## α-quartz silica, Li at an interstitial site complexed with C at the O position, net spin 2 μB at charge +1 and 1 μB at charge 0, in a metastable form at charge +1
DFT-r2SCAN results
remark: the pair isn't bound at some charges; this method missed its lab check
transition level ε(+1/0) measured from the VBM: 0.89 eV
transition level ε(+1/0) measured down from the CBM: 5.72 eV

## Mg3CdTe4 [P-43m], Y at the Mg position, an ordered alloy
r2SCAN+rVV10 with HSE06 band edges results
remark: the carriers may be the host's own; spin-orbit coupling matters here, and is left out; less sure for a partly filled d or f shell; the host's gap may be too narrow; this method missed its lab check
transition level ε(+1/-1) measured from the VBM: 2.49 eV
transition level ε(+1/-1) measured down from the CBM: 0.26 eV

## hexagonal lanthana, Si at the La position, net spin 1 μB at charge 0 and 0 μB at charge -1, in a metastable form at charge -1
DFT-HSE06 results
remark: one charge is never the lowest (negative U); depends on the cell's size
transition level ε(0/-1) measured from the VBM: 4.85 eV
transition level ε(0/-1) measured down from the CBM: 0.38 eV

## monoclinic gallium(III) oxide, Mg at the Ga position complexed with Ca at the Ga position, in its lowest form at each charge
DD-r2SCAN results
remark: the pair may not be bound; not checked against measurements
transition level ε(-1/-2) measured from the VBM: 1.93 eV
pressure dependence of the (-1/-2) level above EV, d(ET − EV)/dP: -3 meV/GPa
d[EC − ε(-1/-2)]/dP: 48 meV/GPa

## yttrium interstitial in hydrogenated SiCN glass, 21 at.% hydrogen, mean over cells' lowest sites
DFT-r2SCAN results
remark: not checked against measurements; the glass is a bond-switching model; the guest binds to a flaw of the glass in some cells; charge or spin leaves the guest in some cells
transition level ε(+3/+2) measured from the VBM: 0.54 eV
transition level ε(+2/+1) measured from the VBM: 0.68 eV

## hafnon (hafnium silicate), H at an interstitial site complexed with N at the O position, in its lowest form at each charge
DFT-HSE06 results
remark: not checked against measurements
transition level ε(+2/0) measured from the VBM: 1.18 eV
pressure dependence of the (+2/0) level above EV, d(ET − EV)/dP: -5 meV/GPa
d[EC − ε(+2/0)]/dP: 30 meV/GPa

## m-hafnia, H at an interstitial site complexed with Ba at the Hf position, net spin 0 μB at charge +1 and 1 μB at charge 0
HISS results
remark: one charge is never the lowest (negative U); this method missed its lab check
transition level ε(+1/0) measured from the VBM: 2.08 eV
transition level ε(+1/0) measured down from the CBM: 4.50 eV

## rhombohedral Bi2Se3 [R-3m], Zr on Bi's site
DD-RSH-CAM + a hydrogenic model with r2SCAN's band mass results
remark: spin-orbit coupling matters here, and is left out; less sure for a partly filled d or f shell; this method missed its lab check
transition level ε(+1/0) measured from the VBM: 0.75 eV
transition level ε(+1/0) measured down from the CBM: 0.00 eV

## 4H-silicon carbide [P6_3mc], P at the Si position complexed with Cl at the C position, in its lowest form at each charge
DFT-HSE06 results
remark: its two charges lie on unlike sites or axes; not checked against measurements
transition level ε(+2/+1) measured from the VBM: 2.29 eV
pressure dependence of the (+2/+1) level above EV, d(ET − EV)/dP: 6 meV/GPa
d[EC − ε(+2/+1)]/dP: -3 meV/GPa

## C [Fd-3m], B on C's site next to Be on C's site, in its lowest form at each charge
DFT-HSE06 results
remark: the pair may not be bound
transition level ε(-1/-2) measured from the VBM: 3.47 eV
pressure dependence of the (-1/-2) level above EV, d(ET − EV)/dP: 0 meV/GPa
d[EC − ε(-1/-2)]/dP: 5 meV/GPa

## cubic boron arsenide, Mn at an interstitial site
r2SCAN with HSE06 band edges results
remark: a lower state may be missing; less sure for a partly filled d or f shell; a charge may not be stable
transition level ε(+2/+1) measured from the VBM: 0.19 eV
transition level ε(+2/+1) measured down from the CBM: 1.64 eV

## silicon, O at an interstitial site complexed with N at an interstitial site, net spin 0 μB at charge +1 and 1 μB at charge 0
DFT-HSE06 results
remark: one charge is never the lowest (negative U)
transition level ε(+1/0) measured from the VBM: 1.10 eV
transition level ε(+1/0) measured down from the CBM: 0.04 eV